Q: What does r2SCAN meta-GGA give for marcasite lithium superoxide?
A: The magnetization M is 0.00 Bohr magnetons per atom.

Q: What does r2SCAN meta-GGA give for Cu3CrSe4 (space group #215)?
A: The lattice vibrational free energy at 50 K is 29 meV/atom, the lattice vibrational free energy at 100 K is 25 meV/atom, the lattice vibrational free energy at 200 K is 4 meV/atom, the lattice vibrational free energy at 298 K is -28 meV/atom, the lattice vibrational free energy at 600 K is -168 meV/atom and the lattice vibrational free energy at 1000 K is -414 meV/atom.

Q: What does r2SCAN + spin-orbit coupling give for Ba2Ag2SbP (space group #187) (remark: The undoped crystal's own electrons and holes change the coefficient by 10 μV/K or more up to 10¹⁸ per cm³ at 300 K, up to 10¹⁹ at 600 K and up to 10²⁰ at 900 K, and the second set's often at heavier doping and lower temperature too. Those values hang on the gap, and on giving electrons and holes the same relaxation time. r2SCAN usually makes a gap too narrow. HSE06 gives these bands a gap of 0.38 eV)?
A: The thermopower of the undoped material at 300 K assuming DOS-proportional scattering is 210 μV K⁻¹, the thermopower of the undoped material at 600 K assuming DOS-proportional scattering is 119 μV K⁻¹ and the thermopower of the undoped material at 900 K assuming DOS-proportional scattering is 93 μV K⁻¹.

Q: What does HSE06 + spin-orbit coupling give for positive charge carriers (holes) in Sr3Ge2B6O16 (space group #2) (remark: The holes are so heavy that they may hop rather than move in bands, which the calculation assumes)?
A: The maximum S²σ/τ at 300 K is 6.7 ×10¹⁰ W/(m K² s), the maximum S²σ/τ at 600 K is 7.7 ×10¹⁰ W/(m K² s) and the maximum S²σ/τ at 900 K is 7.4 ×10¹⁰ W/(m K² s).

Task: estimate the r2SCAN + spin-orbit coupling result for silicon monotelluride (space group #36) (remark: The undoped crystal's own electrons and holes change the coefficient by 10 μV/K or more up to 10¹⁸ per cm³ at 600 K and up to 10¹⁹ at 900 K, and the second set's often at heavier doping and lower temperature too. Those values, of which some even have their sign reversed, hang on the gap, and on giving electrons and holes the same relaxation time. r2SCAN usually makes a gap too narrow. HSE06 gives these bands a gap of 0.91 eV).
Answer: intrinsic Seebeck coefficient at 300 K -388 μV K⁻¹, intrinsic Seebeck coefficient at 600 K -222 μV K⁻¹ and intrinsic Seebeck coefficient at 900 K -156 μV K⁻¹

Q: What does r2SCAN meta-GGA give for Au3ScO6 (space group #2) (for T = 600 K)?
A: The frequency at 50% cumulative lattice thermal conductivity for 100 nm grains is 68 cm^-1 and the frequency at 90% cumulative lattice thermal conductivity for 100 nm grains is 186 cm^-1.

Q: What does r2SCAN meta-GGA give for BaGa2O3S (space group #44)?
A: The rms displacement u_rms of Ba along [100] at T = 298 K is 0.097 angstrom, the square root of the b-axis mean-square displacement of Ba at 298 K is 0.109 angstrom, the u_rms,∥c(Ba, 298 K) is 0.095 angstrom, the rms displacement u_rms of Ga along [100] at T = 298 K is 0.085 angstrom, the square root of the b-axis mean-square displacement of Ga at 298 K is 0.089 angstrom and the u_rms,∥c(Ga, 298 K) is 0.079 angstrom.

Q: What does r2SCAN meta-GGA give for K2Cd(CO3)2 (space group #166)?
A: The K RMS displacement per axis at 0 K is 0.060 angstrom, the Cd RMS displacement per axis at 0 K is 0.040 angstrom, the C RMS displacement per axis at 0 K is 0.054 angstrom and the O RMS displacement per axis at 0 K is 0.069 angstrom.